First-principles data

r²SCAN+rVV10 shifted to the HSE06 gap run on NdYCl3 (space group C2/m) finished: b-axis refractive index at 589 nm = 2.18, refractive index at 589 nm for light polarized at 21° to a = 1.72, refractive index (589 nm, 49° from c) = 2.79
r²SCAN shifted to the HSE06 gap run on RbWAsO6 (space group P312, #149) finished: refractive index at 589 nm (E ⊥ c) = 2.01, index of refraction for c-polarized light (589 nm) = 1.84
r²SCAN shifted to the HSE06 gap run on Bi2InTaO7 (space group Imma) finished: na(589 nm) = 2.51, b-axis refractive index at 589 nm = 2.47, index of refraction for c-polarized light (589 nm) = 2.45
r²SCAN shifted to the HSE06 gap run on Cs3RbCd2Ge2 (space group Pm, #6) finished: refractive index (589 nm, 32° from c) = 2.88, refractive index at 589 nm for light polarized at 50° to a = 3.49, b-axis refractive index at 589 nm = 3.83
r²SCAN+rVV10 shifted to the HSE06 gap run on NaSr3Sb2H (space group Immm) finished: na(589 nm) = 3.20, b-axis refractive index at 589 nm = 3.34, index of refraction for c-polarized light (589 nm) = 3.22
r²SCAN shifted to the HSE06 gap run on 1212-type TlBa2YCu2O7 finished: refractive index at 589 nm (E ⊥ c) = 2.70, index of refraction for c-polarized light (589 nm) = 2.28
r²SCAN+rVV10 shifted to the HSE06 gap run on C7H6BFO3 (space group P-1, #2) finished: refractive index at 589 nm for light polarized at 17° to a = 1.51, 589 nm refractive index along an indicatrix axis inclined at 23° to b = 1.89, refractive index (589 nm, 12° from c) = 2.08
r²SCAN shifted to the HSE06 gap run on KAgS2O7 (space group P-1, #2) finished: n(589 nm) nearly ⊥ ab = 1.62, 589 nm refractive index along an indicatrix axis inclined at 12° to b = 1.63, refractive index at 589 nm for light polarized at 19° to a = 1.64
r²SCAN shifted to the HSE06 gap run on Ca2ZnAsP (space group Cmc2_1, #36) finished: na(589 nm) = 3.40, b-axis refractive index at 589 nm = 3.45, index of refraction for c-polarized light (589 nm) = 3.33
r²SCAN+rVV10 shifted to the HSE06 gap run on Ba2ZnSb2 (space group Cmc2_1, #36) finished: na(589 nm) = 4.03, b-axis refractive index at 589 nm = 4.12, index of refraction for c-polarized light (589 nm) = 4.26
r²SCAN shifted to the HSE06 gap run on Ca3CePu2N6 (space group C2/m, #12) finished: refractive index (589 nm, 37° from c) = 3.06, refractive index at 589 nm for light polarized at 24° to a = 2.80, b-axis refractive index at 589 nm = 3.76
r²SCAN+rVV10 shifted to the HSE06 gap run on KHgCl3 (space group C2/m) finished: refractive index (589 nm, 30° from c) = 1.75, b-axis refractive index at 589 nm = 1.82, refractive index at 589 nm for light polarized at 28° to a = 1.92
r²SCAN+rVV10 shifted to the HSE06 gap run on KHgPuS3 (space group Cmcm) finished: na(589 nm) = 2.76, b-axis refractive index at 589 nm = 2.34, index of refraction for c-polarized light (589 nm) = 2.75
r²SCAN+rVV10 shifted to the HSE06 gap run on C12H18CdN2O6 (space group C2/c, #15) finished: refractive index at 589 nm for light polarized at 7° to a = 1.59, b-axis refractive index at 589 nm = 1.72, n(589 nm) nearly ⊥ ab = 1.85
r²SCAN+U shifted to the HSE06 gap run on Sr3AcFe2O8 (space group Amm2, #38) finished: na(589 nm) = 1.55, b-axis refractive index at 589 nm = 1.65, index of refraction for c-polarized light (589 nm) = 2.59
r²SCAN+rVV10 shifted to the HSE06 gap run on In(NO3)3·5H2O (space group C2/c) finished: refractive index at 589 nm for light polarized at 29° to a = 1.55, refractive index (589 nm, 29° from c) = 1.63, b-axis refractive index at 589 nm = 1.64
r²SCAN+rVV10 shifted to the HSE06 gap run on KTlIn2Cl8 (space group I-4, #82) finished: refractive index at 589 nm (E ⊥ c) = 1.82, index of refraction for c-polarized light (589 nm) = 1.81
r²SCAN+rVV10 shifted to the HSE06 gap run on BiMnSe2I (space group C2/m, #12) finished: refractive index (589 nm, 28° from c) = 3.30, refractive index at 589 nm for light polarized at 42° to a = 3.70, 589 nm refractive index along an indicatrix axis inclined at 30° to b = 3.74
r²SCAN shifted to the HSE06 gap run on SrPdF6 (space group R-3, #148) finished: refractive index at 589 nm (E ⊥ c) = 1.65, index of refraction for c-polarized light (589 nm) = 1.67
r²SCAN+U shifted to the HSE06 gap run on Ca2NiMnO6 (space group P312, #149) finished: refractive index at 589 nm (E ⊥ c) = 2.21, index of refraction for c-polarized light (589 nm) = 2.56
r²SCAN+rVV10 shifted to the HSE06 gap run on K2LaBiTe4 (space group P2/m) finished: n(589 nm) nearly ⊥ ab = 2.98, refractive index at 589 nm for light polarized at 5° to a = 3.44, b-axis refractive index at 589 nm = 3.63
r²SCAN+rVV10 shifted to the HSE06 gap run on PaHTe2 (space group R3m, #160) finished: refractive index at 589 nm (E ⊥ c) = 5.81, index of refraction for c-polarized light (589 nm) = 4.43
r²SCAN shifted to the HSE06 gap run on RbCrS2 (space group R-3m) finished: refractive index at 589 nm (E ⊥ c) = 2.77, index of refraction for c-polarized light (589 nm) = 2.45
r²SCAN+rVV10 shifted to the HSE06 gap run on beta-CsSb finished: refractive index nearly perpendicular to (100) at a wavelength of 589 nm = 2.98, refractive index (589 nm, 6° from c) = 3.08, b-axis refractive index at 589 nm = 3.69